Compound & Space group & Functional & Calculated layer band gap [eV] \\
\hline
MoNbS$_{4}$ & Cmm2 & DFT-HSE06 & 0.72 \\